First-principles data

## non-defective Al–O bond near the a-Al2O3/In2O3(001) (bixbyite) interface, 0.4 Å into the amorphous Al2O3 from interface 1, total charge 0, reaction: Al-O + H2 → Al-H + H-O
RPBE + transition-state theory with a kT/h prefactor results
remark: one path at one site in one model; the bonds that change differ from those named; not checked against measurements
log₁₀ of the forward reaction rate (s⁻¹) including zero-point energy at 125 °C: -0.8
log₁₀ of the forward reaction rate (s⁻¹) including zero-point energy at 400 °C: 5.1

## missing O atom near the interface of amorphous HfO2 with amorphous Al2O3, 5.5 Å into the amorphous HfO2 from interface 1, total charge +1, reaction: H in the O vacancy → the vacancy + H on a nearby anion
HISS + transition-state theory with a kT/h prefactor results
remark: one path at one site in one model; not checked against measurements
log₁₀ of the forward reaction rate (s⁻¹) including zero-point energy at 125 °C: -28.5
log₁₀ of the forward reaction rate (s⁻¹) including zero-point energy at 400 °C: -11.4
common logarithm of the zero-point-corrected back-reaction rate in s⁻¹ at 125 °C: 0.3
common logarithm of the zero-point-corrected back-reaction rate in s⁻¹ at 400 °C: 5.7

## Si dangling bond with mixed back-bonding (two C, one N) near nitrided-SiO2-covered 4H-SiC(11-20), 0.6 Å into the 4H-SiC from interface 1, total charge 0, reaction: Si-H + H2O → Si-OH + H2
HISS + transition-state theory with a kT/h prefactor results
remark: one path at one site in one model; not checked against measurements
log₁₀ of the forward reaction rate (s⁻¹) including zero-point energy at 125 °C: -1.3
log₁₀ of the forward reaction rate (s⁻¹) including zero-point energy at 400 °C: 4.7
common logarithm of the zero-point-corrected back-reaction rate in s⁻¹ at 125 °C: -7.3
common logarithm of the zero-point-corrected back-reaction rate in s⁻¹ at 400 °C: 1.2

## O vacancy near the interface of HfO2/SiO2 on Si(001), 4.5 Å into the amorphous HfO2 from interface 2, the first interface of SiO2 with HfO2, total charge +1, reaction: H in the O vacancy → the vacancy + H on a nearby anion
r²SCAN + transition-state theory with a kT/h prefactor results
remark: one path at one site in one model; not checked against measurements
log₁₀ of the forward reaction rate (s⁻¹) including zero-point energy at 125 °C: -11.2
log₁₀ of the forward reaction rate (s⁻¹) including zero-point energy at 400 °C: -1.1
common logarithm of the zero-point-corrected back-reaction rate in s⁻¹ at 125 °C: 8.1
common logarithm of the zero-point-corrected back-reaction rate in s⁻¹ at 400 °C: 10.3

## non-defect Hf-O bond near the interface of a-SiO2 covered by a-HfO2, 2.1 Å into the amorphous HfO2 from interface 1, total charge 0, reaction: Hf-O + H2 → Hf-H + H-O
r²SCAN + transition-state theory with a kT/h prefactor results
remark: one path at one site in one model; not checked against measurements
log₁₀ of the forward reaction rate (s⁻¹) including zero-point energy at 125 °C: -12.2
log₁₀ of the forward reaction rate (s⁻¹) including zero-point energy at 400 °C: -1.7
common logarithm of the zero-point-corrected back-reaction rate in s⁻¹ at 125 °C: 10.9
common logarithm of the zero-point-corrected back-reaction rate in s⁻¹ at 400 °C: 12.0

## regular Si-Si bond near the interface of SiO2 on relaxed Si0.25Ge0.75(001), 0.7 Å into the Si0.25Ge0.75 from interface 2, total charge +1, reaction: Si-H-Si → Si-Si + H on a nearby anion
HISS + transition-state theory with a kT/h prefactor results
remark: one path at one site in one model; not checked against measurements
log₁₀ of the forward reaction rate (s⁻¹) including zero-point energy at 125 °C: -12.9
log₁₀ of the forward reaction rate (s⁻¹) including zero-point energy at 400 °C: -2.1

## an O vacancy near the interface of SiO2 on Si(001) (model 2), 5.0 Å into the amorphous SiO2 from interface 1, total charge 0, reaction: Si-Si + H2O → Si-OH + H-Si
r²SCAN+rVV10 + transition-state theory with a kT/h prefactor results
remark: one path at one site in one model; may include a change elsewhere in the stack; not checked against measurements
log₁₀ of the forward reaction rate (s⁻¹) including zero-point energy at 125 °C: -3.4
log₁₀ of the forward reaction rate (s⁻¹) including zero-point energy at 400 °C: 3.5
common logarithm of the zero-point-corrected back-reaction rate in s⁻¹ at 125 °C: -24.6
common logarithm of the zero-point-corrected back-reaction rate in s⁻¹ at 400 °C: -9.0

## missing O atom near the interface of amorphous Al2O3 with amorphous InGa3Zn2O8, 1.1 Å into the amorphous InGa3Zn2O8 from interface 1, total charge 0, reaction: the O vacancy + H2 → 2 H on its cations
HISS + transition-state theory with a kT/h prefactor results
remark: one path at one site in one model; not checked against measurements
log₁₀ of the forward reaction rate (s⁻¹) including zero-point energy at 125 °C: 4.4
log₁₀ of the forward reaction rate (s⁻¹) including zero-point energy at 400 °C: 8.1
common logarithm of the zero-point-corrected back-reaction rate in s⁻¹ at 125 °C: -11.3
common logarithm of the zero-point-corrected back-reaction rate in s⁻¹ at 400 °C: -1.2

## missing O atom near the interface of amorphous Al2O3 with amorphous In3GaZn2O8, 2.4 Å into the amorphous In3GaZn2O8 from interface 2, total charge +2, reaction: H in the O vacancy + H on a nearby anion → the vacancy + H2
r²SCAN + transition-state theory with a kT/h prefactor results
remark: one path at one site in one model; not checked against measurements
log₁₀ of the forward reaction rate (s⁻¹) including zero-point energy at 125 °C: 2.2
log₁₀ of the forward reaction rate (s⁻¹) including zero-point energy at 400 °C: 6.8
common logarithm of the zero-point-corrected back-reaction rate in s⁻¹ at 125 °C: 8.3
common logarithm of the zero-point-corrected back-reaction rate in s⁻¹ at 400 °C: 10.4

## Si dangling bond back-bonded to two N and one O near the Si4O5N2/Si(001) interface, 1.9 Å into the amorphous Si4O5N2 from interface 1, total charge +1, reaction: Si-H + H on an anion → bare Si + H2
HISS + transition-state theory with a kT/h prefactor results
remark: one path at one site in one model; the bonds that change differ from those named; the reactants have a lower arrangement; not checked against measurements
log₁₀ of the forward reaction rate (s⁻¹) including zero-point energy at 125 °C: 0.7
log₁₀ of the forward reaction rate (s⁻¹) including zero-point energy at 400 °C: 5.9

## a regular Hf-O bond near the interface of amorphous HfO2 on amorphous In3GaZn2O8, 0.8 Å into the amorphous HfO2 from interface 1, total charge 0, reaction: Hf-O + H2 → Hf-H + H-O
r²SCAN + transition-state theory with a kT/h prefactor results
remark: one path at one site in one model; not checked against measurements
log₁₀ of the forward reaction rate (s⁻¹) including zero-point energy at 125 °C: 6.9
log₁₀ of the forward reaction rate (s⁻¹) including zero-point energy at 400 °C: 9.6
common logarithm of the zero-point-corrected back-reaction rate in s⁻¹ at 125 °C: 8.8
common logarithm of the zero-point-corrected back-reaction rate in s⁻¹ at 400 °C: 10.7

## N vacancy near the interface of Si3N4 on the polar faces of Al0.25Ga0.75N, 5.9 Å into the Al0.25Ga0.75N from interface 2, the N face, (000-1), of Al0.25Ga0.75N against Si3N4, total charge +2, reaction: H in the N vacancy → the vacancy + H on a nearby anion
HSE06 + transition-state theory with a kT/h prefactor results
remark: one path at one site in one model; not checked against measurements
log₁₀ of the forward reaction rate (s⁻¹) including zero-point energy at 125 °C: -15.8
log₁₀ of the forward reaction rate (s⁻¹) including zero-point energy at 400 °C: -3.8
common logarithm of the zero-point-corrected back-reaction rate in s⁻¹ at 125 °C: -9.8
common logarithm of the zero-point-corrected back-reaction rate in s⁻¹ at 400 °C: -0.3